DFT results

reaction Al(hfac)I2* → Al(hfac)I* + I* on Al/Cu-terminated θ-CuAl2(101), hfac: hexafluoroacetylacetonate; optB88-vdW//rev-vdW-DF2 (remark: this method puts whole depositions too far uphill); reaction energy with each species adsorbed separately: -0.74 eV